| formula | symmetry | method | remark | energy of mixing ΔE_mix (reference states: Sb2Se3 and Sb2S3, both in space group Pnma) [meV atom⁻¹] |
|---|---|---|---|---|
| ordered Sb2Se0.25S2.75 | Pm | LDA | doubtful: it includes the strain energy of another functional's geometry | 0.673 |
| Sb2Se2S | Pnma | PBE0 | doubtful: it includes the strain energy of another functional's geometry | -5.659 |